Computed values

* near-interfacial V_O defect with one S atom added, a-SiO2 on a-InGaZnO4, 1.3 Å into the amorphous InGaZnO4 from interface 1: DFT-r2SCAN (remark: one site in one model; a lower structure may be missing; includes a wider rearrangement of the stack; not checked against measurements) binding energy (positive if bound) relative to a free S atom (charge +2 before and after) 2.34 eV, binding energy (positive if bound) relative to a free S atom (Fermi level at the VBM of amorphous InGaZnO4) 3.80 eV, binding energy (positive if bound) relative to a free S atom (Fermi level at mid-gap of amorphous InGaZnO4) 2.34 eV